AM05+U run on Ba2OSb2Zn2 in No. 194 finished: hole effective mass (harmonic mean over directions) = 0.111 m0